Simulation summary

| crystal | space group | case | theory | remark | result |
|---|---|---|---|---|---|
| BaSi2 | P6/mmm | substitutional tungsten impurity at the silicon site (W_Si), 1 of 24 replaced | GGA-PBEsol | - | mean density of states in a window of roughly ±0.4 eV centred on EF 0.498 states/eV per atom |
| TlNiGaF6 | P312 | (11-20) surface, 7.8 Å film | HISS | - | calculated Eg 6.4 eV |
| K2NaGaI4 | P2/m | Se substituting for I (next to 2 Ga, 3 K and 1 Na), 6.25% Se | GGA-PBEsol | doubtful: the cell's symmetry or starting geometry may have kept it from a lower structure | max. atomic spin moment ms 0.183 μB |
| Mg2Rh3Si | Cmmm | neutral silicon-on-magnesium antisite (Si_Mg) (next to 2 Mg, 8 Rh and 4 Si), vs. pure elements, 36 atoms/cell | PET-OMAD-S (machine-learned potential) | - | ΔEf -1.1 eV |
| MgY2Ga2 | P4/mbm | neutral yttrium-on-gallium antisite (Y_Ga), 30-atom host supercell | HISS | - | mean density of states in a window of roughly ±0.4 eV centred on EF 0.462 states/eV per atom |
| Hf6VBi2 | P31m | - | rev-vdW-DF2 | - | mean density of states in a window of roughly ±0.4 eV centred on EF 0.786 states/eV per atom |
| NbW3Mo8 | Cmmm | - | HSE | - | calculated Eg 0.0 eV |
| Na2GeO3 | Cm | - | r²SCAN+rVV10 | - | calculated maximum gap around the Fermi energy 3.704 eV; calculated energy of the lowest unoccupied state relative to the highest occupied state 3.704 eV |
| karrooite (MgTi2O5) | Cmcm | substitutional gallium impurity at the magnesium site (Ga_Mg), dopant: Ga, 25% | r²SCAN | - | net spin magnetisation per cell 1 μB; max. atomic spin moment ms 0.125 μB |
| Y3CuAl3Ge2 | P31m | - | vdW-DF-cx | - | mean density of states in a window of roughly ±0.4 eV centred on EF 0.418 states/eV per atom |
| ScRu2Ga2 | P4/mbm | - | GGA-PBEsol | doubtful: the cell is unstable against strain in DFT | C11 188.8 GPa; C12 238.5 GPa; C13 105.9 GPa; C33 331.6 GPa; C44 91.09 GPa |
| NaGdSe2 | R-3m | substitutional sulfur impurity at the selenium site (S_Se), dopant: S, 25% | GGA-PBEsol | - | net spin magnetisation per cell 14 μB; max. atomic spin moment ms 6.936 μB |
| BaSrMgPd(11-20) surface | R3m | t_film = 6.9 Å | AM05 | - | surface formation energy 0.6 J/m² |
| Ca2AgAuAs2 | P-6m2 | (11-20) surface, 4.4 Å film | DFT-LDA | - | E_vac − E_CBM 3.5 eV |
| Ca4Ni3Bi8 | P-4m2 | neutral Bi vacancy (site 1 of 4), 30-atom cell, from the pure elements | r²SCAN+rVV10 | doubtful: the cells may differ in a second way, such as a distortion that only some of them made, so their differences needn't come from the stated change | ΔEf 0.8 eV |
| Al2C | P63/mmc | neutral aluminum-on-carbon antisite (Al_C), 54-site supercell, μ_C at the C-rich limit | DFT-LDA | doubtful: it includes the strain energy of another functional's geometry | ΔEf 5.3 eV |
| ZrTiN2 | P3m1 | - | rSCAN | - | mean density of states in a window of roughly ±0.4 eV centred on EF 0.357 states/eV per atom |
| La2NiO4 | Cmce | P substituting for O (next to 2 Ni), 6.25% P | GGA-PBEsol | - | unit cell dimension a 5.651 angstrom; lattice parameter b 13.02 angstrom; c 5.255 angstrom; ⟨dNN⟩ (dopant site, 2-fold coordination) 2.070 angstrom; change in average atomic volume 6.669 % |
| CuSbSe(0 1 0) surface | Pnma | t_film = 6.1 Å | GGA-PBEsol | - | E_vac − E_VBM 4.8 eV |
| Ag4Cu(1 0 0) surface | C2/m | t_film = 9.4 Å | HSE | - | calculated Eg 0.0 eV |
| NbVI6 | P-31m | neutral Cu interstitial, 24-atom cell | r²SCAN+D3(BJ)-ATM | doubtful | net spin magnetisation per cell 5 μB |
| Hf4Cu4Ge2Si2BiSb3 | Fmm2 | - | GGA-PBEsol | - | average volume per atom 18 Å^3/atom |
| Sr2HfPbO6(0 1 0) surface | P21/c | t_film = 8.8 Å | HSE | - | calculated Eg 3.1 eV |
| Ba2InGa3Ge4 | P-4m2 | substitutional cadmium impurity at the indium site (Cd_In), 1 of 4 replaced | r²SCAN+rVV10 | doubtful | substitution energy -0.2 eV |